First-principles data

Compound  Space group  Case  Method  Remark  Result
TiSi2  Cmcm  Ir migration by the vacancy mechanism, on Si's site, paired with a vacancy of Si, axes a < c < b  r²SCAN  -  Q_Bader(Ir), lowest-energy state -1.60 e; μ(Ir) in the lowest-energy state 0 μB; relaxation volume Ω_rel of the lowest-energy state -0.9 Å³; closest Ir-Si contact in the lowest-energy structure 2.47 Å; closest Ir-Ti contact in the lowest-energy structure 2.58 Å
columbium  Im3̄m  iridium on a lattice site (Ir_{Nb})  r²SCAN  -  net Bader charge of iridium -1.97 e; Ir magnetic moment 0 μB; Ω_rel -5.5 Å³; d_min(Ir-Nb) 2.82 Å
zirconium boride  P6/mmm  interstitial iridium diffusion  r²SCAN  -  net Bader charge of the Ir atom in the transition state -1.88 e; m_Ir at the TS 0 μB; transition-state relaxation volume 32.3 Å³; shortest Ir-B interatomic distance at the saddle point 1.75 Å
bare Ir(111) slab  -  surface Ir atom (bonded to H and 9 Ir; level with the adsorbate-free surface's top heavy atom; one of 2 alike) beside reacted dicobalt hexacarbonyl tert-butylacetylene (split into C10H9Co2O4 (on Ir), 2 × CO (on Ir) and H (on Ir)), coverage 0.63 per nm²  r2SCAN on r2SCAN+rVV10 geometries  other products may be lower  ground-state QTAIM charge of Ir 0.00 e; Bader charge on core-ionised Ir, counting the hole's positive charge -0.15 e
Ta₂AlC (tantalum aluminum carbide)  P6₃/mmc  iridium dopant on an aluminum site (Ir_{Al})  r²SCAN  -  net Bader charge of iridium -2.68 e; Ir magnetic moment 0 μB; Ω_rel 1.5 Å³; d_min(Ir-Al) 2.61 Å; d_min(Ir-Ta) 2.76 Å
hafnium diboride  P6/mmm  interstitial iridium diffusion  r²SCAN  -  net Bader charge of the Ir atom in the transition state -1.01 e; m_Ir at the TS 0 μB; transition-state relaxation volume 28.5 Å³; shortest Ir-B interatomic distance at the saddle point 2.06 Å; shortest Ir-Hf interatomic distance at the saddle point 2.16 Å
tantalum heminitride  P3̄1m  interstitial iridium diffusion  r²SCAN  -  Q_Bader(Ir), lowest-energy state -1.42 e; μ(Ir) in the lowest-energy state 0 μB; relaxation volume Ω_rel of the lowest-energy state 18.9 Å³; closest Ir-Ta contact in the lowest-energy structure 2.42 Å; closest Ir-N contact in the lowest-energy structure 2.64 Å